Calculated properties

Q: What does DFT-r2SCAN give for tetragonal Ca2Ir4ZnSi3 [P-4m2]?
A: The mean interband ε″ (800–2500 nm) is 38.

Task: estimate the DFT-r2SCAN result for Zr2Zn3Al [Fmmm].
Answer: mean interband ε″ (800–2500 nm) 24

Task: estimate the DFT-r2SCAN result for monoclinic Pd6CuTe [C2/m].
Answer: mean interband ε″ (800–2500 nm) 55

Task: estimate the DFT-r2SCAN result for TaV8W3 [P3m1].
Answer: mean interband ε″ (800–2500 nm) 41